Computed values

- Gd₃Ni₂ (space group No. 62): PBE ΔHf -0.24 eV atom⁻¹
- RbAgC2 (space group P-6m2): a fit to the RPA's screening (on r2SCAN's bands) range-separation parameter μ 1.09 Å⁻¹